Relaxed structures from a DFT study of the gas-phase ligand exchange Zr(CH3)2Cl2 + Al(CH3)3 → Zr(CH3)3Cl + Al(CH3)2Cl

They can include metastable forms and fragments. Learned potentials proposed many of the starting structures.

A free molecule (2 C, 2 Cl, 6 H and 1 Zr atoms, singlet), relaxed in ωB97X-D3(BJ):
11
pbc="F F F"
Zr 0.3 0.772 0.34
C -1.022 -0.69 1.28
H -1.941 -0.817 0.678
H -1.32 -0.386 2.299
H -0.518 -1.672 1.349
C 0.72 -0.09 -1.623
H -0.22 -0.228 -2.188
H 1.389 0.55 -2.224
H 1.202 -1.078 -1.51
Cl -0.885 2.769 0.042
Cl 2.297 0.87 1.557

A free molecule (3 C, 1 Cl, 9 H and 1 Zr atoms, singlet), relaxed in ωB97X-D3(BJ):
14
pbc="F F F"
Zr 0.164 0.289 0.541
C -1.113 1.579 -0.702
H -0.914 1.387 -1.773
H -2.182 1.366 -0.517
H -0.947 2.655 -0.515
C -0.951 -1.573 0.907
H -1.578 -1.524 1.815
H -0.259 -2.429 1.021
H -1.614 -1.79 0.049
C 1.92 -0.25 -0.672
H 1.67 -1.105 -1.328
H 2.226 0.591 -1.322
H 2.792 -0.539 -0.059
Cl 0.785 1.343 2.555

The reactants' complex (1 Al, 5 C, 2 Cl, 15 H and 1 Zr atoms, singlet), relaxed in ωB97X-D3(BJ):
24
pbc="F F F"
Zr 0.945 0.555 -1.224
C 0.662 -1.6 0.22
H -0.137 -2.343 0.058
H 1.23 -1.904 1.118
H 1.374 -1.769 -0.606
C -0.079 -0.761 -2.669
H -0.88 -1.403 -2.275
H -0.5 -0.119 -3.464
H 0.69 -1.404 -3.135
Cl 0.77 2.672 -2.265
Cl 3.224 0.016 -1.559
Al -0.326 -0.036 1.035
C -1.518 0.766 -0.388
H -1.395 1.238 -1.377
H -2.284 -0.013 -0.541
H -1.97 1.567 0.227
C 1.202 1.387 1.049
H 2.27 1.113 1.033
H 0.955 1.491 2.123
H 1.097 2.408 0.645
C -1.194 -0.405 2.732
H -1.678 0.493 3.151
H -1.978 -1.174 2.624
H -0.479 -0.775 3.487

An intermediate (1 Al, 5 C, 2 Cl, 15 H and 1 Zr atoms, singlet), relaxed in ωB97X-D3(BJ):
24
pbc="F F F"
Zr -1.392 -0.203 0.345
C -1.681 -2.168 1.307
H -1.887 -2.964 0.567
H -2.562 -2.094 1.971
H -0.821 -2.484 1.92
C -1.559 -0.562 -1.827
H -2.267 0.16 -2.269
H -0.626 -0.538 -2.41
H -2.007 -1.57 -1.938
Cl -3.449 0.865 0.751
Cl -0.02 0.766 2.348
Al 1.214 0.852 0.438
C 3.018 1.536 0.62
H 3.025 2.544 1.064
H 3.634 0.886 1.263
H 3.524 1.604 -0.359
C -0.093 1.965 -0.603
H 0.207 1.937 -1.663
H 0.227 2.941 -0.192
H -1.194 2.052 -0.604
C 1.077 -1.084 -0.086
H 1.652 -1.058 -1.03
H 1.705 -1.576 0.677
H 0.273 -1.81 -0.29
